{"compound": "In₂CuAg₂Co", "space_group": "P3m1, No. 156", "method": "DFT (LDA)", "remark": "doubtful: it includes the strain energy of another functional's geometry", "energy of formation [eV/atom]": 0.20}
{"compound": "Bi₄Zn₂Sr₂CaBa", "space_group": "Cm, No. 8", "system": "+1.5% biaxial strain in the (001) plane", "method": "DFT-r2SCAN", "lattice constant a [Å]": 18.03, "lattice constant b [Å]": 4.847, "lattice constant c [Å]": 7.910, "density [g/cm³]": 6.348, "mean distance to the nearest neighbour [Å]": 3.059, "shortest distance from Ca to its first shell of neighbours [Å]": 3.184}
{"compound": "ordered Sn₀.₅₆₂₅Si₀.₄₃₇₅", "space_group": "P3m1, No. 156", "system": "+1.5% biaxial strain in the (0001) plane, other dimensions held", "method": "DFT-r2SCAN", "mean distance to the nearest neighbour [Å]": 2.604, "shortest distance from Si to its first shell of neighbours [Å]": 2.356, "longest distance from Si to its first shell of neighbours [Å]": 2.649}
{"compound": "WMoP2As2", "space_group": "Cm", "system": "+2.25% biaxial strain in the (010) plane", "method": "DFT-r2SCAN", "longest distance from As to its first shell of neighbours [Å]": 2.695, "strain normal to the (010) plane [%]": -1.344}
{"compound": "ScTi2BiO6", "space_group": "I4mm", "method": "DFT-HSE06", "largest spin moment on one atom [μB]": 0.849}
{"compound": "α-cristobalite GeO₂", "system": "+2% uniaxial strain along [100], other dimensions held", "observed": "unstrained GeO2 (quartz, P3121): refractive index = 1.735", "method": "HSE06+BSE", "binding energy of the lowest direct exciton [eV]": 1.022, "refractive index at 589 nm with excitons": 1.735}
{"compound": "Al₈Rh₂Eu₂SiGe₃", "space_group": "I4mm, No. 107", "system": "at 16 GPa", "method": "SOGGA", "remark": "doubtful", "spin polarisation near the Fermi level [%]": 62.26}
{"compound": "ordered Hf₀.₂₅Zr₀.₇₅O₂", "space_group": "P1, No. 1", "method": "MACE-MPA-0 (machine-learned potential)", "bulk modulus [GPa]": 200}
{"compound": "Ca2Fe2Pb2C", "space_group": "C2/m", "method": "DFT (LDA)", "density of states within about 0.2 eV of the Fermi level [states/eV per atom]": 0.552}
{"compound": "RuCu2", "space_group": "Cmcm", "method": "DFT-PBEsol", "lowest optical phonon at the zone centre (negative if imaginary) [cm⁻¹]": 130.7}
{"compound": "SiGeO4", "space_group": "P-3m1", "method": "r2SCAN+rVV10", "volume [Å³/atom]": 10.0}
{"compound": "Co₂Se", "space_group": "Cmcm, No. 63", "method": "DFT (LDA)", "density of states within about 0.2 eV of the Fermi level [states/eV per atom]": 0.957, "spin polarisation near the Fermi level [%]": 12.92, "largest spin moment on one atom [μB]": 1.147}
{"compound": "SnSr₄GeO₈", "space_group": "Cmmm, No. 65", "method": "DFT (LDA)", "calculated smallest direct gap [eV]": 2.693}
{"compound": "Ni₆MnZr", "space_group": "P4/mmm, No. 123", "method": "DFT-PBEsol", "volume [Å³/atom]": 11.7}
{"compound": "InGaS3", "space_group": "R3m", "method": "r2SCAN+D3(BJ)", "energy of formation [eV/atom]": -0.73}
{"compound": "ZnRbSeH", "space_group": "R3̄m, No. 166", "method": "DFT-r2SCAN", "energy of formation [eV/atom]": -0.74}
{"compound": "NiNdO₂", "space_group": "P4/mmm, No. 123", "method": "HSEsol", "remark": "doubtful", "largest spin moment on one atom [μB]": 2.874}
{"compound": "In₂CuAu₂Co", "space_group": "P3m1, No. 156", "method": "DFT-PBEsol", "density [g/cm³]": 12.78, "mean distance to the nearest neighbour [Å]": 2.643, "lattice constant a [Å]": 4.473, "lattice constant c [Å]": 5.592, "mean distance from the Co site to its 11 nearest neighbours [Å]": 2.814}
{"compound": "Ba2Cu2Cd2Te5", "space_group": "C2/m", "method": "PBEsol+D3(BJ)", "remark": "doubtful: it relaxed to a cell whose proportions differ from the given one's by over 8%", "energy of formation [eV/atom]": -0.70}
{"compound": "Cs2AuI3Br2", "space_group": "P-1", "method": "evGW0@r2SCAN", "calculated smallest direct gap [eV]": 1.070}
{"compound": "ordered Ta₀.₅Nb₀.₅W", "space_group": "Pmmm, No. 47", "system": "+1.5% biaxial strain in the (001) plane", "method": "DFT-PBEsol", "density of states within about 0.2 eV of the Fermi level [states/eV per atom]": 0.688, "mean Fermi velocity [10⁵ m/s]": 6.741, "energy relative to the unstrained cell [meV/atom]": 6.530, "mean in-plane stress, positive in tension [GPa]": 4.455}
{"compound": "SnPb₃SeTe₂S", "space_group": "Pmm2, No. 25", "method": "evGW0@r2SCAN", "remark": "doubtful: the k-points may have missed a band edge, or a crossing of bands", "calculated smallest direct gap [eV]": 0.488}
{"compound": "Ag₄Ni₃Sr₂", "space_group": "Fmmm, No. 69", "method": "DFT (LDA)", "density of states within about 0.2 eV of the Fermi level [states/eV per atom]": 0.477}
{"compound": "WCl₃Br", "space_group": "C2/m, No. 12", "system": "at 1 GPa", "method": "r2SCAN+D3(BJ)", "volume [Å³/atom]": 23.3}
{"compound": "Mg₂SnSr₂Se₅", "space_group": "I4mm, No. 107", "method": "DFT-HSE06", "remark": "doubtful: it includes the strain energy of another functional's geometry", "energy of formation [eV/atom]": -1.44}
{"compound": "TiTa2C", "space_group": "Cmmm", "method": "SCAN", "remark": "doubtful: it includes the strain energy of another functional's geometry", "energy of formation [eV/atom]": -0.41}
{"compound": "Co₂Rh₃V₃", "space_group": "Immm, No. 71", "method": "DFT-PBEsol", "energy of formation [eV/atom]": -0.28}
{"compound": "Sn₄SiC₃", "space_group": "R3m, No. 160", "method": "LDA (VWN)", "density of states within about 0.2 eV of the Fermi level [states/eV per atom]": 0.346}
{"compound": "CrPSe₄", "space_group": "C2/m, No. 12", "method": "rev-vdW-DF2", "calculated band gap [eV]": 0.00}
{"compound": "SnPbIn₂Rb₂", "space_group": "P4mm, No. 99", "method": "DFT-r2SCAN", "energy of formation [eV/atom]": -0.31}
{"compound": "ScTiAg4", "space_group": "P4/mmm", "method": "PET-OMat-S (machine-learned potential)", "energy of formation [eV/atom]": -0.13}
{"compound": "Hf₂CaBaO₆", "space_group": "Amm2, No. 38", "method": "SevenNet-l3i5 (machine-learned potential)", "lowest optical phonon at the zone centre (negative if imaginary) [cm⁻¹]": -80.90}